{"formula": "CdZr₂Au₃", "sg": "#123", "xc": "hybrid DFT (HSE06)", "density of states N(E) averaged over approximately EF ± 0.2 eV [states/eV per atom]": 0.547}
{"formula": "Ta₂RuNi", "sg": "#123", "xc": "DFT (LDA)", "density of states N(E) averaged over approximately EF ± 0.2 eV [states/eV per atom]": 0.812, "Fermi velocity averaged over the Fermi surface [10⁵ m/s]": 5.143}
{"formula": "SbRh3", "sg": "Pm-3m", "case": "+2.4% biaxial strain in the (001) plane", "xc": "DFT (LDA)", "density of states N(E) averaged over approximately EF ± 0.2 eV [states/eV per atom]": 0.630, "Fermi velocity averaged over the Fermi surface [10⁵ m/s]": 3.232, "ΔE vs. the undeformed cell [meV/atom]": 17.21, "average in-plane stress (σxx + σyy)/2 (tensile > 0) [GPa]": 7.296}
{"formula": "TiSe2", "sg": "P42/mnm", "xc": "r²SCAN+rVV10", "density of states N(E) averaged over approximately EF ± 0.2 eV [states/eV per atom]": 0.143}
{"formula": "ScTaO₂", "sg": "#160", "xc": "DFT (r2SCAN)", "density of states N(E) averaged over approximately EF ± 0.2 eV [states/eV per atom]": 0.293, "Fermi velocity averaged over the Fermi surface [10⁵ m/s]": 3.162, "Drude plasma energy ħω_p averaged over directions [eV]": 2.584, "intraband plasma energy for polarisation parallel to the basal plane [eV]": 3.047, "bare c-axis plasma frequency ωp,c [eV]": 1.212, "orientation-averaged ρλ product [10⁻¹⁶ Ω m²]": 25.56}
{"formula": "W3Mo2Ru", "sg": "P4/mmm", "xc": "DFT (r2SCAN)", "density of states N(E) averaged over approximately EF ± 0.2 eV [states/eV per atom]": 0.870, "Drude plasma energy ħω_p averaged over directions [eV]": 4.641, "intraband plasma energy for polarisation parallel to the basal plane [eV]": 4.905, "bare c-axis plasma frequency ωp,c [eV]": 4.060, "orientation-averaged ρλ product [10⁻¹⁶ Ω m²]": 9.694, "bulk resistivity × MFP, basal plane [10⁻¹⁶ Ω m²]": 8.415}
{"formula": "VNb₂C₂", "sg": "#71", "xc": "DFT-PBEsol", "density of states N(E) averaged over approximately EF ± 0.2 eV [states/eV per atom]": 0.471, "G_Hill [GPa]": 134.4, "aggregate Young's modulus Y (VRH) [GPa]": 339.8, "Poisson's ratio (Voigt–Reuss–Hill average)": 0.264, "longitudinal sound velocity vl (polycrystalline) [km s⁻¹]": 7.583, "polycrystalline transverse sound velocity [km s⁻¹]": 4.292}
{"formula": "AlHfBi", "sg": "#129", "xc": "DFT (LDA)", "density of states N(E) averaged over approximately EF ± 0.2 eV [states/eV per atom]": 0.383}
{"formula": "Sn2Si2Ge", "sg": "R3m", "case": "-1.6% uniaxial strain along [0001]", "xc": "DFT (r2SCAN)", "density of states N(E) averaged over approximately EF ± 0.2 eV [states/eV per atom]": 0.029, "ΔE vs. the undeformed cell [meV/atom]": 2.747, "stress along the uniaxial loading direction (positive for tension) [GPa]": -2.098}
{"formula": "Ru2Cu2Zn3Cd", "sg": "Fmmm", "xc": "AM05", "density of states N(E) averaged over approximately EF ± 0.2 eV [states/eV per atom]": 0.421}
{"formula": "Y₃GaSe₂", "sg": "#71", "case": "+2% (001) biaxial strain, out-of-plane dimension fixed", "xc": "revTPSS", "density of states N(E) averaged over approximately EF ± 0.2 eV [states/eV per atom]": 0.245}
{"formula": "BaVNiP₂", "sg": "#119", "case": "under biaxial strain of +1.6% in the (110) plane", "xc": "PBEsol+SOC", "density of states N(E) averaged over approximately EF ± 0.2 eV [states/eV per atom]": 0.452, "highest spin magnetic moment among all atomic sites [Bohr magnetons]": 0.947, "magnitude of the largest atomic orbital magnetic moment [Bohr magnetons]": 0.005}
{"formula": "Ti₂Au", "sg": "#139", "xc": "DFT (r2SCAN)", "density of states N(E) averaged over approximately EF ± 0.2 eV [states/eV per atom]": 0.425, "Fermi velocity averaged over the Fermi surface [10⁵ m/s]": 4.276}
{"formula": "PdAuCuSn₂", "sg": "#156", "xc": "DFT (r2SCAN)", "density of states N(E) averaged over approximately EF ± 0.2 eV [states/eV per atom]": 0.307, "Drude plasma energy ħω_p averaged over directions [eV]": 6.022, "intraband plasma energy for polarisation parallel to the basal plane [eV]": 6.577, "bare c-axis plasma frequency ωp,c [eV]": 4.719, "orientation-averaged ρλ product [10⁻¹⁶ Ω m²]": 13.39, "bulk resistivity × MFP, basal plane [10⁻¹⁶ Ω m²]": 11.58}
{"formula": "Ni₃Pd", "sg": "#139", "case": "keeping the Pt₃Pd lattice", "xc": "BLYP", "density of states N(E) averaged over approximately EF ± 0.2 eV [states/eV per atom]": 2.136, "Fermi velocity averaged over the Fermi surface [10⁵ m/s]": 1.953, "spin polarization ratio near the Fermi energy [%]": -83.86, "highest spin magnetic moment among all atomic sites [Bohr magnetons]": 0.839}
{"formula": "CdPd₂Cu", "sg": "#225", "xc": "DFT (r2SCAN)", "density of states N(E) averaged over approximately EF ± 0.2 eV [states/eV per atom]": 0.219, "Fermi velocity averaged over the Fermi surface [10⁵ m/s]": 8.714}
{"formula": "MnPd2Pb", "sg": "Fm-3m", "case": "-1.2% biaxial strain in the (001) plane", "xc": "DFT (LDA)", "density of states N(E) averaged over approximately EF ± 0.2 eV [states/eV per atom]": 0.571, "Fermi velocity averaged over the Fermi surface [10⁵ m/s]": 5.351, "spin polarization ratio near the Fermi energy [%]": -7.81, "highest spin magnetic moment among all atomic sites [Bohr magnetons]": 3.931}
{"formula": "SrLa", "sg": "#129", "case": "keeping the CaLa lattice", "xc": "DFT (LDA)", "density of states N(E) averaged over approximately EF ± 0.2 eV [states/eV per atom]": 1.171}
{"formula": "Zr2Ti2PbAs", "sg": "I4mm", "case": "on the lattice of Zr2Ti2PbSb", "xc": "DFT (r2SCAN)", "density of states N(E) averaged over approximately EF ± 0.2 eV [states/eV per atom]": 0.806}
{"formula": "Mg₂ScZn", "sg": "#216", "xc": "MS2", "density of states N(E) averaged over approximately EF ± 0.2 eV [states/eV per atom]": 0.432, "Fermi velocity averaged over the Fermi surface [10⁵ m/s]": 6.103}
{"formula": "2H-tantalum disulfide", "xc": "HSEsol+SOC", "density of states N(E) averaged over approximately EF ± 0.2 eV [states/eV per atom]": 0.530}
{"formula": "MgIr₂In", "sg": "#123", "xc": "DFT (LDA)", "density of states N(E) averaged over approximately EF ± 0.2 eV [states/eV per atom]": 0.297, "Fermi velocity averaged over the Fermi surface [10⁵ m/s]": 8.197}
{"formula": "IrPt", "sg": "P4/nmm", "xc": "WC", "density of states N(E) averaged over approximately EF ± 0.2 eV [states/eV per atom]": 1.145, "Fermi velocity averaged over the Fermi surface [10⁵ m/s]": 4.439}
{"formula": "ZrTaW₈", "sg": "#2", "xc": "DFT (r2SCAN)", "density of states N(E) averaged over approximately EF ± 0.2 eV [states/eV per atom]": 0.433}
{"formula": "3R-niobium disulfide", "case": "under +1.5% shear between [112̄0] and [0001]", "xc": "DFT (LDA)", "density of states N(E) averaged over approximately EF ± 0.2 eV [states/eV per atom]": 0.940, "Fermi velocity averaged over the Fermi surface [10⁵ m/s]": 2.291}
{"formula": "VTa₂NbC₄", "sg": "#47", "xc": "hybrid DFT (HSE06)", "density of states N(E) averaged over approximately EF ± 0.2 eV [states/eV per atom]": 0.325}
{"formula": "CoNi₂Ga₃", "sg": "#123", "case": "P = 4 GPa", "xc": "DFT (LDA)", "density of states N(E) averaged over approximately EF ± 0.2 eV [states/eV per atom]": 0.539}
{"formula": "Cu₂Ag₃", "sg": "#71", "case": "keeping the Au₂Ag₃ lattice", "xc": "DFT (LDA)", "density of states N(E) averaged over approximately EF ± 0.2 eV [states/eV per atom]": 0.279}
{"formula": "ReB2-type ruthenium diboride", "case": "[0001] axis strained uniaxially by +1%", "xc": "hybrid DFT (HSE06)", "density of states N(E) averaged over approximately EF ± 0.2 eV [states/eV per atom]": 0.212, "ΔE vs. the undeformed cell [meV/atom]": 2.450, "stress along the uniaxial loading direction (positive for tension) [GPa]": 8.447}
{"formula": "Ga₂PN", "sg": "#123", "case": "under biaxial strain of +1.2% in the (001) plane", "xc": "hybrid DFT (HSE06)", "density of states N(E) averaged over approximately EF ± 0.2 eV [states/eV per atom]": 0.343, "Fermi velocity averaged over the Fermi surface [10⁵ m/s]": 5.487, "ΔE vs. the undeformed cell [meV/atom]": 3.454, "average in-plane stress (σxx + σyy)/2 (tensile > 0) [GPa]": 3.188}
{"formula": "BaMgAg₂Si", "sg": "#119", "xc": "hybrid DFT (HSE06)", "density of states N(E) averaged over approximately EF ± 0.2 eV [states/eV per atom]": 0.301, "G_Hill [GPa]": 16.36, "aggregate Young's modulus Y (VRH) [GPa]": 44.08, "C11 [GPa]": 93.31, "C12 [GPa]": 16.24, "C13 [GPa]": 37.62}
{"formula": "Ti2VAu", "sg": "P42/mmc", "xc": "optB88-vdW", "density of states N(E) averaged over approximately EF ± 0.2 eV [states/eV per atom]": 0.861}